Computed values

With r2SCAN+rVV10, we obtain for Br$_4$Cl$_2$ReTl$_2$ (C2/m, monoclinic) an electron mass (along b) of 0.93 m_e, an electron mass (at 7° from c) of 1.2 m_e and an electron mass (at 7° from the normal to the bc plane) of 3.7 m_e.
Calculations on Pb(SeO3)2 (P21/c) with r2SCAN meta-GGA yield a gap slope with pressure of 100 meV/GPa, a calculated gap slope with log volume of -3.12 eV, a calculated least direct gap slope with log volume of -2.60 eV and a hydrostatic bulk modulus of 31.1 GPa.
Calculations on Cl$_2$I$_2$K$_6$O (C2/m, monoclinic) with r2SCAN + spin-orbit coupling yield a valence spin splitting of 0.00 meV, a valence spin splitting coefficient α of 0.00 eV Å, a conduction spin splitting of 0.00 meV and a conduction spin splitting coefficient α of 0.00 eV Å.
With r2SCAN meta-GGA, we obtain for IrNiScZr (F-43m, cubic) a bulk modulus of 158 GPa.
With r2SCAN+U, we obtain for O$_9$V$_4$ (Pnma, orthorhombic) a shear modulus of 46.5 GPa, a Young's modulus of 123 GPa, a Poisson ratio of 0.32, a density of 3.82 g/cm³, a hydrostatic bulk modulus of 110 GPa and a universal anisotropy index of 1.2. In the lab, O9V4 (Pnma) shows a density of 3.77 g/cm³ (orthorhombic, X-ray density).
With r2SCAN meta-GGA, we obtain for BIrNi (Fdd2, orthorhombic) an elastic constant (C11) of 387 GPa, an elastic constant (C12) of 142 GPa, an elastic constant (C13) of 226 GPa, an elastic constant (C22) of 316 GPa, an elastic constant (C23) of 161 GPa and an elastic constant (C33) of 387 GPa.
Calculations on Au$_6$Sn$_5$Sr$_3$ (Pmmn, orthorhombic) with r2SCAN meta-GGA yield a resistivity times mean free path along worst axis of 39.0 ×10⁻¹⁶ Ω m².
Calculations on B$_6$Bi$_4$O$_{15}$ (C2/c, monoclinic) with r2SCAN shifted to the HSE06 gap yield a refractive index at 589 nm (at 43° from a) of 2.16, a refractive index at 589 nm (along b) of 2.17 and a refractive index at 589 nm (at 35° from c) of 2.18.